HSE06 ΔSCF on r2SCAN+rVV10 geometries predicts that a Cl atom (in C3H7Cl2Si; bonded to Si, and to Hf of the surface) of reacted Si(nPr)Cl3 (split into C3H7Cl2Si (on Hf and O) and Cl (on Hf)) on monoclinic HfO2(-111) hydroxylated to 2.3 bridged and 2.3 terminal OH groups/nm² (adsorption density 0.76 nm⁻²) (remark: its lab check passed, but had no case like this; other products may be lower) has an E_B(Cl 2p3/2) (adsorbate-free surface E_vac = 0, calibrated to one experimental line) of 205.03 eV.
PBEsol ΔSCF on r2SCAN+rVV10 geometries gives a Cl atom (in Cl2Ge; bonded to Ge) of reacted GeCl4 (split into Cl3Ge (on Ni and Si) and Cl (on Si)) on clean (010) face of orthorhombic NiSi (Pnma, shortest axis b) (adsorption density 0.89 nm⁻²) (remark: its lab check passed, but had no case like this; the thin slab distorts; the surface is metastable, as it has a lower form; other products may be lower; a charge-transfer final state, so the main line may lie higher) a Cl 2p3/2 BE (vs. E_F, one-point calibration to experiment) of 198.73 eV.
RPBE ΔSCF on r2SCAN+rVV10 geometries gives a Cl atom (bonded to Si, and to Ru of the surface) of intact adsorbed SiCl2 on clean Ru(0001) (adsorption density 0.99 nm⁻²) (remark: its lab check passed, but had no case like this; at best metastable, as a reacted form is lower) a Cl 2p3/2 BE (vs. E_F, one-point calibration to experiment) of 198.76 eV.
PBEsol ΔSCF on r2SCAN+rVV10 geometries gives a Cl atom (bonded to Al of the surface; Cl-surface Al 2.12 Å) of the adsorbed product of the step HfCl3* → HfCl2* + Cl* (earlier: HfCl4 dissociates at its bond to Cl) on bare α-Al2O3(0001) (coverage 0.73 per nm²) (remark: its lab check passed, but had no case like this; the product may have lower forms) an E_B(Cl 2p3/2) (adsorbate-free surface E_vac = 0, calibrated to one experimental line) of 202.87 eV.
RPBE ΔSCF on r2SCAN+rVV10 geometries predicts that a Cl atom (bonded to Hf, and to Mo of the surface) of intact adsorbed HfCl4 on Mo(110), with half a layer of O in threefold hollows (2×1) (coverage 0.89 per nm²) (remark: its lab check passed, but had no case like this; at best metastable, as a reacted form is lower) has a Cl 2p3/2 BE (vs. E_F, one-point calibration to experiment) of 198.97 eV.
PBEsol ΔSCF on r2SCAN+rVV10 geometries predicts that a Cl atom (in Cl3Hf; bonded to Hf, and to Ti of the surface; one of 3 alike) of the adsorbed product of the step HfCl4 → HfCl3* + Cl* on clean TiN(100) surface (adsorption density 0.86 nm⁻²) (remark: its lab check passed, but had no case like this; the program warned about the relaxation's electronic state; the product may have lower forms) has a Cl 2p3/2 BE (vs. E_F, one-point calibration to experiment) of 199.83 eV.
r2SCAN ΔSCF on r2SCAN+rVV10 geometries gives a Cl atom (in Cl2P; bonded to P) of reacted PCl3 (split into Cl2P (on Ir and O) and Cl (on Ir)) on (2×2) phase of fcc-site O on Ir(111) at 1/4 ML coverage (adsorption density 0.98 nm⁻²) (remark: its lab check passed, but had no case like this; other products may be lower) a Cl 2p3/2 BE (vs. E_F, one-point calibration to experiment) of 199.02 eV.
r2SCAN ΔSCF on r2SCAN+rVV10 geometries gives a Cl atom (in Cl5Si2; bonded to Si; one of 5 alike) of reacted Si2Cl6 (split into Cl5Si2 (on Co) and Cl (on Co and Si)) on adsorbate-free (111) surface of CoSi2 with Si/Co/Si as its top three atomic layers (adsorption density 0.91 nm⁻²) (remark: its lab check passed, but had no case like this; other products may be lower; a charge-transfer final state, so the main line may lie higher) a Cl 2p3/2 BE (vs. E_F, one-point calibration to experiment) of 199.08 eV.
HSE06 ΔSCF on r2SCAN+rVV10 geometries gives a Cl atom (in Cl4Si2; bonded to Si; one of 4 alike) of the adsorbed product of the step O-Si(SiCl3)Cl2* + H → O-Si(SiCl3)Cl* + HCl (earlier: Si2Cl6 binds at O-H and loses Cl as HCl; SiCl3 = trichlorosilyl) on α-cristobalite SiO2 (101) with silanol number α_OH = 4.9 nm⁻² (single silanols) (adsorption density 0.61 nm⁻²) (remark: its lab check passed, but had no case like this; the product may have lower forms) an E_B(Cl 2p3/2) (adsorbate-free surface E_vac = 0, calibrated to one experimental line) of 205.80 eV.
HSE06 ΔSCF on r2SCAN+rVV10 geometries predicts that a Cl atom (bonded to Si; accepting an H bond from N) of intact adsorbed SiH2Cl2 on NH2/NH-terminated a-Si3N4 (4.3 NH2 nm⁻², 4.3 NH nm⁻²) (adsorption density 0.86 nm⁻²) (remark: its lab check passed, but had no case like this; one small patch, and a learned potential made the glass; the surface is metastable, as it has a lower form) has an E_B(Cl 2p3/2) (adsorbate-free surface E_vac = 0, calibrated to one experimental line) of 202.48 eV.
r2SCAN ΔSCF on r2SCAN+rVV10 geometries predicts that a Cl atom (in Cl5W; bonded to W, and to 2 Rh of the surface) of reacted WCl6 (split into Cl5W (on Rh) and Cl (on Rh)) on clean Rh(111) (adsorption density 1.01 nm⁻²) (remark: its lab check passed, but had no case like this; other products may be lower) has a Cl 2p3/2 BE (vs. E_F, one-point calibration to experiment) of 198.55 eV.
r2SCAN ΔSCF on r2SCAN+rVV10 geometries gives a Cl atom (bonded to Ga of the surface) of reacted SiH2Cl2 (split into ClH2Si (on O) and Cl (on Ga)) on amorphous InGaZnO4 with 6.9 OH per nm² (coverage 0.86 per nm²) (remark: its lab check passed, but had no case like this; one small patch, and a learned potential made the glass; the surface is metastable, as it has a lower form; other products may be lower) an E_B(Cl 2p3/2) (adsorbate-free surface E_vac = 0, calibrated to one experimental line) of 203.51 eV.
PBEsol ΔSCF on r2SCAN+rVV10 geometries predicts that a Cl atom (in Cl4Mo; bonded to Mo, and to Al of the surface; one of 2 alike) of the adsorbed product of the step MoCl5 → MoCl4* + Cl* on clean Al(111) (adsorption density 0.91 nm⁻²) (remark: its lab check passed, but had no case like this; the product may have lower forms) has a Cl 2p3/2 BE (vs. E_F, one-point calibration to experiment) of 199.00 eV.
r2SCAN ΔSCF on r2SCAN+rVV10 geometries predicts that a Cl atom (in C10H9ClHf; bonded to Hf, and to 2 W of the surface) of reacted HfCp2Cl2 (split into C10H9ClHf (on W), H (on W) and Cl (on W)) on bare W(110) (coverage 0.88 per nm²) (remark: its lab check passed, but had no case like this; other products may be lower) has a Cl 2p3/2 BE (vs. E_F, one-point calibration to experiment) of 199.44 eV.
r2SCAN ΔSCF on r2SCAN+rVV10 geometries gives a Cl atom (in ClMoO2; bonded to Mo, and to Zn of the surface) of the adsorbed product of the step MoO2Cl2 → MoO2Cl* + Cl* on clean wurtzite ZnO(10-10) (adsorption density 0.75 nm⁻²) (remark: its lab check passed, but had no case like this; the product may have lower forms) an E_B(Cl 2p3/2) (adsorbate-free surface E_vac = 0, calibrated to one experimental line) of 204.31 eV.
r2SCAN ΔSCF on HSE06 geometries predicts that an added Cl atom (bonded to 1 Si at 2.02 Å; 4.0 Å into the amorphous SiO2 from the interface) at an O dangling bond (backed by one Si) with Cl in place of the O (charge 0; 4.0 Å into the amorphous SiO2 from the interface) in a stack of SiO2 on Si(001) (remark: atoms' shifts narrowly missed their lab check; one small model of the interface) has a Cl 2p3/2 core-electron binding energy (CEBE) from the Si VBM, anchored to one measured line of 199.85 eV.